First-principles data

When Ta₂NiPd₃Au₂ in C222 is calculated with DFT (LDA) (remark: doubtful: it includes the strain energy of another functional's geometry), the enthalpy of mixing ΔH_mix from the I4/mmm end members TaPd₂Au and TaNi₂Au is 23.89 meV per atom.
When a Pt-for-Rh substitution (Pt(Rh)) in KSrRhH₆ in F-43m (on 1 of 8 sublattice sites) is calculated with WC (remark: doubtful: the moment doesn't fit the electron count, so bands are partly filled on this k-mesh), the net magnetic moment of the simulation cell (spin only) is 0.670 Bohr magnetons and the max. atomic spin moment ms is 0.052 Bohr magnetons.
We ran DFT-PBEsol on the (100) CoVS₃ surface in P2₁/m (5.8 Å thick film) and found that its mean density of states in a window of roughly ±0.2 eV centred on EF is 0.921 states/eV per atom.
We ran r²SCAN+SOC on the (100) BaCuSi surface in P4/nmm (10.4 Å thick film) (remark: doubtful: it includes the strain energy of another functional's geometry) and found that its surface energy per unit area is 0.7 J m⁻².
We ran DFT-HSE06 on a S-for-Se substitution (S(Se)) (site 2 of 2) in NaCrSe₂ in R3m (on 1 of 14 sublattice sites) and found that its calculated width of the largest electronic gap close to EF is 1.383 eV, its calculated electronic gap between occupied and empty levels is 1.383 eV, its net magnetic moment of the simulation cell (spin only) is 21 Bohr magnetons and its max. atomic spin moment ms is 3.175 Bohr magnetons.
When the (010) Sc₅ZrP₆ surface in C2/m (16.7 Å thick film) is calculated with DFT-PBEsol, the surface energy per unit area is 1.7 J m⁻².
When the (11-20) TiNbMo₄Ru₂ surface in R-3m (11.0 Å thick film) is calculated with DFT-r2SCAN, the mean density of states in a window of roughly ±0.2 eV centred on EF is 0.980 states/eV per atom.
When TiTa5W6 in Immm is calculated with EAM (force field), the isotropic shear modulus μ (Hill approximation) is 102.5 GPa, the Young's modulus (Voigt–Reuss–Hill average) is 268.2 GPa, the VRH Poisson's ratio is 0.309, the polycrystalline longitudinal sound velocity is 4.669 km/s, the vt (polycrystal) is 2.456 km/s and the Debye temperature from elastic constants is 319.6 K.
When a neutral C interstitial in NbW3Al2N6 in P1 (36-atom cell) is calculated with r²SCAN+SOC, the mean density of states in a window of roughly ±0.4 eV centred on EF is 0.260 states/eV per atom.
When Sb substituting for Sn (site 1 of 2) in NaLiSn2Br6 in R3 (1 in 6) is calculated with DFT-PBEsol, the net magnetic moment of the simulation cell (spin only) is 1 Bohr magnetons and the max. atomic spin moment ms is 0.361 Bohr magnetons.
We ran DFT-HSE06 on a Pd-for-Cu substitution (Pd(Cu)) (next to 3 Cu and 3 Si) in Ca₂Cu₄SiGe in P-3m1 (on 1 of 16 sublattice sites) and found that its ΔE_sub is -1.2 eV.
When the (110) KCaClBr₂ surface in Cmcm (12.1 Å thick film) is calculated with HISS+SOC (remark: doubtful: it includes the strain energy of another functional's geometry), the surface energy per unit area is 0.3 J m⁻².
We ran DFT-r2SCAN on Zn₂Cd₂SSeTe₂ in Amm2 (remark: doubtful: it includes the strain energy of another functional's geometry) and found that its E_f is -0.6 eV/atom.
When InCu₃Au₄Sn₄ in C2/m is calculated with DFT-PBEsol (remark: without LO-TO splitting), the ω_max(Γ) is 185 1/cm.
We ran PET-OMAD-S (machine-learned potential) on Rb₂PdBr₄Cl₂ in I4/mmm and found that its average volume per atom is 29 Å³/atom.
When an As-for-Si substitution (As(Si)) (5-fold site) in Ca₂Pt₄GaSi₃ in C222 (on 1 of 9 sublattice sites) is calculated with DFT-HSE06, the mean density of states in a window of roughly ±0.4 eV centred on EF is 0.312 states/eV per atom.